Simulation summary

formula & space group & case & method & result & observed \\
\hline
orthorhombic Mg$_2$Zn$_2$SiN$_4$ & Pbca & no spin & r2SCAN meta-GGA & cell volume per atom 11.2 A^3/atom & - \\
hexagonal Y$_2$NiAs$_2$ & P6$_3$/mmc & (10$\bar{1}$4) facet, no spin & r2SCAN meta-GGA & surface energy σ 1.19 J m-2 & - \\
monoclinic IrP$_2$ & P2$_1$/c & reaction: uptake_O2 & the RPA on a reaction (on r2SCAN's orbitals) & RPA energy release (−ΔE) for the O$_2$ uptake reaction 4.91 eV per molecule & - \\
triclinic Cs$_2$Co$_3$FeTe$_4$ & P1 & (102) facet & r2SCAN meta-GGA & surface energy σ 0.25 J m-2 & - \\
trigonal Ni$_4$O$_3$(OH)$_2$ & P$\bar{3}$m1 & - & r2SCAN+U+rVV10 & enthalpy of formation -1.18 eV/atom & - \\
tetragonal Ag$_{18}$Au$_4$Cd$_{16}$Zn$_{11}$S$_{10}$ & P$\bar{4}$m2 & - & r2SCAN+rVV10 & cell volume per atom 18.7 A^3/atom & - \\
Sr3NiO3(O2) & Pmm2 & - & r2SCAN+U & net spin moment 0.00 μB/atom & - \\
Cr3O4 & I41/amd & - & r2SCAN+U & enthalpy of formation -2.18 eV/atom & Cr3O4 (phase not stated): formation enthalpy -1417.5 kJ/mol (298 K) \\